First-principles data

compound & case & functional & remark & result \\
\hline
atomic N adsorbed on Mo(110), with half a layer of O in threefold hollows (2×1) & coverage 0.89 per nm² & r2SCAN+rVV10 & - & shortest interfacial N-Mo bond, adsorbate N to substrate Mo 1.95 Å \\
SiMe3(NEt2) adsorbed on bare β-Mo2N(001) & adsorbed without dissociation, 0.69/nm² & r2SCAN+rVV10 & the surface is metastable, as it has a lower form & shortest interfacial N-Mo bond, adsorbate N to substrate Mo 2.52 Å; shortest interfacial H-Mo bond, adsorbate H to substrate Mo 2.12 Å; largest change in silicon-nitrogen bond length on adsorption 0.082 Å; largest change in carbon-nitrogen bond length on adsorption 0.043 Å; largest change in carbon-hydrogen bond length on adsorption 0.025 Å \\
Mo(CH3C(CH2)(CH3)N) on the Si-terminated Mo3Si(110) surface & - & rev-vdW-DF2 & - & nearest-neighbour N_ads–Mo_surf distance 2.17 Å; d_C–H of the adsorbed species 1.15 Å; maximum C-C bond length within the adsorbate 1.56 Å; d_Mo–N of the adsorbed species 2.12 Å; d_C–N of the adsorbed species 1.50 Å \\